{"formula": "Ni3(PO4)2", "sg": "P21/c", "xc": "r²SCAN+U", "relative mass loss Δm/m0 for the first O2 release step [%]": 4.4}
{"formula": "ordered Cs1.5Na0.5RuO4", "sg": "P-3m1", "xc": "r2SCAN", "relative mass loss Δm/m0 for the first O2 release step [%]": 0.7}